At the GGA-PBEsol level, a barium atom occupying a rubidium lattice site (next to 4 As, 4 Ca, 4 Rb and 2 Sb) in tetragonal ordered RbCaAs0.5Sb0.5 (P4mm, No. 99) (under +1.5% of biaxial strain in the (001) plane, 1 in 8) shows a unit-cell parameter a of 5.292 Å, a c of 8.048 Å, a mean dopant–neighbour distance over the 14 closest atoms of 4.024 Å and a volumetric strain based on volume per atom of -0.017 %.
At the r²SCAN level, the (110) cubic CoVSi surface (F-43m, No. 216) (15.3 Å film) shows an ionisation energy of 4.49 eV.
According to GGA-PBEsol, a neutral missing yttrium atom in rhombohedral YNaS2 (R-3m, No. 166) (28-atom cell, from the pure elements) has an E_f of 9.97 eV.
According to PBE+D3(BJ), a neutral missing tellurium atom (site 3 of 4) in kochkarite (Bi4PbTe7) (36-atom cell, from the pure elements) has an E_f of 1.86 eV.
According to GFN1-xTB (tight binding), a boron atom occupying a carbon lattice site in trigonal Si3CGe2 (P3m1, No. 156) (under +2.25% of biaxial strain in the (0001) plane (on the ordered crystal's own axes), 1 in 4) has a DOS near EF (about ±0.4 eV) of 0.157 states/eV per atom.
At the HSE level, a magnesium atom occupying a gallium lattice site in trigonal Al2GaAs3 (P3m1, No. 156) (1 in 4) (remark: doubtful: the k-mesh, or the interpolation on it, may be too coarse) shows a theoretical max. energy gap near EF of 1.875 eV and a total spin moment per cell of 0.000 μB.
According to LDA, a neutral missing gallium atom (site 2 of 2) in monoclinic AlGa2In3N6 (Cm, No. 8) (36-atom cell, from the pure elements) (remark: doubtful: it includes the strain energy of another functional's geometry) has an E_f of 7.54 eV.
At the r²SCAN level, the (110) B2 LaMg surface (Pm-3m, No. 221) (16.8 Å film) (remark: doubtful: it includes the strain energy of another functional's geometry) shows a surface energy σ of 0.84 J/m².
At the PET-OMat-S (machine-learned potential) level, the (110) tetragonal Al5Cu2Ni3 surface (P4/mmm, No. 123) (6.2 Å film) shows a surface energy σ of 1.32 J/m².
According to vdW-DF-cx, the (111) cubic TiAl2 surface (Fm-3m, No. 225) (17.8 Å film) has a WF of 4.24 eV.
At the r²SCAN level, W substituting for Nb in Ta3NbAs3P (C2) (1 in 4) (remark: doubtful: it includes the strain energy of another functional's geometry) shows an energy of substitution of 1.77 eV.
At the rev-vdW-DF2 level, an isolated sheet of trigonal Si3H (P-3m1, No. 164) (1 layer) shows a cleavage energy Ecl of 0.21 J/m².
At the PW91 level, the (001) monoclinic NbInO4 surface (5.2 Å film) shows a theoretical band gap of 2.31 eV.
According to GGA-PBEsol, tetragonal ordered Ba2RuTa0.5Nb0.5O6 (I4/mmm, No. 139) has a density ρ of 7.720 g/cm^3, a nearest-neighbor distance averaged over all atoms of 2.146 Å, a unit-cell parameter a of 5.718 Å, a c of 16.02 Å, an average distance between Nb and its 6 nearest neighbours of 2.003 Å and an average distance between Ta and its 6 nearest neighbours of 1.998 Å.
According to MACE-MPA-0 (machine-learned potential), tetragonal Ti2CaPbO6 (I-42m, No. 121) has an atomic volume of 12.1 Å³ per atom.
At the GGA-PBE level, the (100) tetragonal MoTiN surface (I-4m2, No. 119) (4.2 Å film) shows a DOS near EF (about ±0.2 eV) of 0.711 states/eV per atom.
At the optB88-vdW level, monoclinic ordered Al0.5In0.5N (Cm, No. 8) shows an atomic volume of 13.1 Å³ per atom.
At the GGA-PBEsol level, rhombohedral ordered Cs0.75K0.25Br0.5I0.5 (R-3m, No. 166) shows a unit-cell parameter a of 5.097 Å, a c of 50.77 Å, a density ρ of 3.713 g/cm^3, a nearest-neighbor distance averaged over all atoms of 3.584 Å and an average distance between K and its 6 nearest neighbours of 3.388 Å.
At the r2SCAN+rVV10 level, neutral antisite tungsten on the selenium sublattice (site 3 of 3) in trigonal ordered W0.5Mo0.5Se1.5Te0.5 (P3m1, No. 156) (24-atom cell) shows an average outward relaxation of the first-neighbor shell around the defect of -0.143 Å and a maximum host-atom displacement Δr_max of 0.143 Å.
At the PBE+D3(BJ) level, Bi substituting for S (next to 4 Zn) in HgZn3S4 (P-4m2) (under +1.2% of biaxial strain in the (001) plane (on the ordered crystal's own axes), 1 in 16) shows a theoretical max. energy gap near EF of 0.202 eV and a theoretical E_gap (HOMO-LUMO) of 0.000 eV.
At the GGA-PBEsol level, the (11-20) surface of RhCo (P-6m2) (9.2 Å film) (remark: doubtful) shows a DOS near EF (about ±0.2 eV) of 1.296 states/eV per atom.
According to BLYP+D3, the (11-20) surface of GaAlSb2 (P3m1) (6.6 Å film) has an ionisation energy of 4.62 eV.
At the HSE level, an isolated sheet of hexagonal BN (P-6m2, No. 187) (3 layers) shows an electron affinity of 0.86 eV. Experiment gives BN (cubic, F-43m) an electron affinity of -0.3 eV.
At the GGA-PBEsol level, In2AlAs3 (Cm) shows an atomic volume of 26.2 Å³ per atom.
According to GGA-PBEsol, a neutral P vacancy (site 1 of 2) in Al4P3As (Amm2) (32-atom cell) (remark: doubtful) has a total spin moment per cell of 0.333 μB and a maximum site-projected spin moment of 0.029 μB.
At the RPBE level, neutral antisite aluminum on the silicon sublattice in hexagonal Al2CuSiN4 (P-6m2, No. 187) (32-atom cell) shows a DOS near EF (about ±0.4 eV) of 0.224 states/eV per atom.
At the r²SCAN level, a nickel atom occupying a vanadium lattice site in orthorhombic WVN2 (Imm2, No. 44) (1 in 8) shows a DOS near EF (about ±0.4 eV) of 0.395 states/eV per atom.
According to r2SCAN+SOC, orthorhombic Ti3TaSi3Ge (Pmm2, No. 25) has a DOS near EF (about ±0.4 eV) of 0.525 states/eV per atom.
According to GGA-PBEsol, a neutral Ti-on-Sc antisite in ScTiN2 (R-3m) (28-atom cell) has a DOS near EF (about ±0.4 eV) of 0.316 states/eV per atom.
At the GGA-PBEsol level, a zinc atom occupying an aluminum lattice site in monoclinic ordered Ga0.5Al0.5P0.5Sb0.5 (Cm, No. 8) (under -1.5% of biaxial strain in the (10-10) plane (on the ordered crystal's own axes), 1 in 9) shows a unit-cell parameter a of 7.119 Å, a b of 4.026 Å, a c of 7.040 Å, a mean dopant–neighbour distance over the 4 closest atoms of 2.460 Å and a volumetric strain based on volume per atom of -0.411 %.
At the SevenNet-0 (machine-learned potential) level, tetragonal SnPb3SeTe3 (P4/mmm, No. 123) shows an atomic volume of 33.5 Å³ per atom.
At the WC level, an isolated sheet of monoclinic PtSnS4 (P2/m, No. 10) (1 layer) shows a theoretical band gap of 1.28 eV.